First-principles data

* Zn2Ge2P2SbAs in P1, +0.8% biaxial strain in the (001) plane: DFT (PBEsol) min. optical phonon freq. at Γ (imag. as negative) 68.66 cm^-1
* ordered Rb0.5Na2.5P in P3m1, trigonal: DFT (r2SCAN) min. optical phonon freq. at Γ (imag. as negative) 56.98 cm^-1
* yttrium iridium nickel phosphide (YIrNiP2) in I-4m2, tetragonal: hybrid DFT (HSE06) min. optical phonon freq. at Γ (imag. as negative) 59.67 cm^-1
* ZrTiS6 in Pm, +5.4% shear strain between [010] and [001]: HSE06+D3(BJ) min. optical phonon freq. at Γ (imag. as negative) 86.50 cm^-1
* In3Al2As5 in R3m: SevenNet-l3i5+D3(BJ) (machine-learned potential) min. optical phonon freq. at Γ (imag. as negative) 32.18 cm^-1
* yttrium vanadium germanide (YV2Ge2) in I4/mmm, tetragonal: DFT (PBEsol) min. optical phonon freq. at Γ (imag. as negative) 133.2 cm^-1
* intermetallic V2Pd5Pt in I4/mmm, tetragonal: HSE03 (remark: not the ground state) min. optical phonon freq. at Γ (imag. as negative) 54.32 cm^-1
* B2 Ca1 O6 Si1 in R-3, rhombohedral, -1% biaxial strain in the (11-20) plane: DFT (PBEsol) min. optical phonon freq. at Γ (imag. as negative) 194.7 cm^-1, ε∞ (isotropic average) 3.197, polarization-averaged long-wavelength refractive index 1.788
* Ag1 Br2 Cl4 Fr2 Y1 in I4/mmm, tetragonal: PET-MAD-S 1.6 (machine-learned potential) min. optical phonon freq. at Γ (imag. as negative) 28.98 cm^-1
* BaSr5SSe3Te2 in Cm, -2.4% uniaxial strain along [100], other dimensions held: DFT (r2SCAN) min. optical phonon freq. at Γ (imag. as negative) 49.98 cm^-1
* ordered Hf0.5Zr0.5Br4 in P2, monoclinic: MACE-MPA-0+D3(BJ) (machine-learned potential) min. optical phonon freq. at Γ (imag. as negative) 32.72 cm^-1
* Ba2ZnO2Br2 in C2/m, on the lattice of Sr2ZnO2Br2: DFT (r2SCAN) min. optical phonon freq. at Γ (imag. as negative) 76.51 cm^-1, ε∞ (isotropic average) 3.822, polarization-averaged long-wavelength refractive index 1.955
* RbAgO2 in Pmmm: DFT (PBEsol) min. optical phonon freq. at Γ (imag. as negative) 69.14 cm^-1
* wurtzite CdTe in P6_3mc, hexagonal: DFT-LDA min. optical phonon freq. at Γ (imag. as negative) 26.59 cm^-1
* S1 Se1 Te4 Zn6 in I222, orthorhombic, -2.4% biaxial strain in the (010) plane, other dimensions held: DFT (r2SCAN) min. optical phonon freq. at Γ (imag. as negative) 48.35 cm^-1
* strontium calcium nickel silicide (Sr2CaNi3Si6) in C2/m, monoclinic: DFT (PBEsol) min. optical phonon freq. at Γ (imag. as negative) 89.91 cm^-1
* potassium rhodium selenide (KRhSe2) in R3m, rhombohedral, +3% biaxial strain in the (0001) plane: PET-OMAD-S (machine-learned potential) min. optical phonon freq. at Γ (imag. as negative) 99.08 cm^-1
* strontium zinc oxide (SrZnO2) in Pnma, orthorhombic: r2SCAN+D3(BJ)-ATM min. optical phonon freq. at Γ (imag. as negative) 41.56 cm^-1, ε∞ (isotropic average) 3.882, polarization-averaged long-wavelength refractive index 1.970
* intermetallic TaWTiRu in F-43m, cubic, on the lattice of TaWMoRu: PET-OMAD-S (machine-learned potential) min. optical phonon freq. at Γ (imag. as negative) 142.9 cm^-1
* Ag1 Au1 Br2 Cl2 in P-1, triclinic, -3% biaxial strain in the (001) plane: PET-MAD-S 1.6+D3(BJ) (machine-learned potential) min. optical phonon freq. at Γ (imag. as negative) 28.59 cm^-1
* intermetallic AuSn2 in Pnnm, orthorhombic, +4.5% biaxial strain in the (010) plane: DFT (PBEsol) min. optical phonon freq. at Γ (imag. as negative) 35.85 cm^-1
* Ge1 O4 Ti1 in Cc, monoclinic, on the lattice of GeSiO4: r2SCAN+D3(BJ) min. optical phonon freq. at Γ (imag. as negative) 10.73 cm^-1, ε∞ (isotropic average) 3.164, polarization-averaged long-wavelength refractive index 1.779
* Ca1 I6 Rb1 Sb1 in P312, trigonal, -0.75% biaxial strain in the (0001) plane: DFT (r2SCAN) min. optical phonon freq. at Γ (imag. as negative) 17.66 cm^-1
* barium silver silicide (BaAgSi6) in P4/mmm, tetragonal: DFT (PBEsol) min. optical phonon freq. at Γ (imag. as negative) 54.85 cm^-1